Simulation summary

DFT-r2SCAN gives KLaCu2As2 (space group C2/m) a heat of formation of -0.79 eV/atom.

DFT-r2SCAN predicts that ZrMn2C2 (space group P-3m1) has a theoretical E_gap of 0.00 eV.

RPBE against the same mixture gives Zn2Si2BN5 (space group P2_1) (compare: mixture) a RPBE energy relative to the mixture of competing phases of 157 meV per atom.

r2SCAN+U gives NiMn(BO3)F (space group Pna21) a magnetization M of 0.00 μB/atom.

DFT-r2SCAN predicts that SrMgSi (space group Pnma) has a ρ of 3.05 g/cm³, a formation energy with respect to competing phases of 12 meV per atom and a crystal binding energy relative to isolated atoms of 3.19 eV/atom.

DFT-r2SCAN predicts that CoNiSi (space group P6_3/mmc) has a volume of 10.6 Å3/atom.

DFT-r2SCAN gives HfIr5Be2 (space group P4/mmm) a volume of 13.1 Å3/atom.

DFT-HSE06 predicts that LuRhO3 perovskite has a theoretical E_gap of 2.80 eV. In the lab, LuRhO3 (Pnma) shows a band gap of 2.2 eV (perovskite, approximate).

HSEsol predicts that Cs3Sn3SiCl13 (space group Pm) has a volume of 36.5 Å3/atom.

DFT-r2SCAN predicts that LuMnNi4 (space group F-43m) has a volume of 13.2 Å3/atom.

DFT-r2SCAN gives MnAu2 (space group I4/mmm) a ρ of 14.84 g/cm³, a formation energy with respect to competing phases of -12 meV per atom, a crystal binding energy relative to isolated atoms of 3.66 eV/atom and an electronic density of states at the Fermi level N(EF) of 0.32 per eV per atom. Measurements on it find a density of 15.33 g/cm³ (body-centred tetragonal, powder, Debye-Scherrer X-ray diffraction).

a fit to the RPA's screening (on r2SCAN's bands) gives SnP2Se6 (space group C2) a range-separation parameter μ of 1.19 Å⁻¹.